compound & symmetry & functional & cell volume per atom [Å3/atom] \\
\hline
monoclinic Mo4Rh8CoNi3 & Cm & GGA-PBEsol & 13.1 \\